First-principles data

Formula	Space group	Method	Result
orthorhombic Ga$_{4}$Se$_{3}$	Pnnm, No. 58	r2SCAN shifted to the HSE06 gap	refractive index at 589 nm (along a) 3.97; refractive index at 589 nm (along b) 3.97; refractive index at 589 nm (along c) 3.54
Li3VO4·8H2O	Pc	r2SCAN+rVV10 shifted to the HSE06 gap	refractive index at 589 nm (nearly perpendicular to the ab plane) 1.58; refractive index at 589 nm (at 3° from a) 1.59; refractive index at 589 nm (along b) 1.59
trigonal TlLaBr	P$\bar{3}$m1, No. 164	r2SCAN+rVV10 shifted to the HSE06 gap	refractive index at 589 nm (across c) 4.14; refractive index at 589 nm (along c) 3.61
monoclinic Ba$_{4}$PdBi$_{2}$Sb$_{2}$	C2/m, No. 12	r2SCAN+rVV10 shifted to the HSE06 gap	refractive index at 589 nm (at 5° from a) 3.51; refractive index at 589 nm (along b) 3.92; refractive index at 589 nm (nearly perpendicular to the ab plane) 4.56